Calculated properties

Task: estimate the DFT-r2SCAN result for hexagonal TaN [P6̄m2] (WC-type, (0001)[21̄1̄0] shear, other stress components relaxed).
Answer: volume change (at 1.4% shear strain) 0.0 %, volume change (at 3.5% shear strain) 0.1 %, volume change (at 7% shear strain) 0.4 %, volume change (at 10.5% shear strain) 0.9 % and volume change (at 14% shear strain) 1.6 %

Q: What does ωB97M-V//ωB97X-D3(BJ) give for the gas-phase dissociation SnCl(NMe2)⁻ → SnCl + NMe2⁻ (remark: not checked against measurements)?
A: The dissociation energy at 0 K is 3.13 eV.

Task: estimate the r²SCAN-D4//ωB97X-D3(BJ) result for the gas-phase ligand exchange Cu(iPr-amd) + SiH3N(CH3)2 → Cu(N(CH3)2) + SiH3N(C(CH3)(NCH(CH3)2))(CH(CH3)2) (iPr-amd: N,N'-diisopropylacetamidinate) (remark: not checked against measurements).
Answer: transition-state enthalpy at 298 K (relative to the separated reactants, singlet path, step 1 of 2) -92.3 kJ/mol

Q: What does detailed balance with unit sticking on rev-vdW-DF2 give for SiH2F2 adsorbed on Si-terminated PtSi(011) (axes b < a < c) (remark: this method missed its lab check on binding energies)?
A: The log10 of the desorption rate constant in s⁻¹ (200 °C) is 13.0, the log10 of the desorption rate constant in s⁻¹ (300 °C) is 13.3 and the log10 of the desorption rate constant in s⁻¹ (400 °C) is 13.4.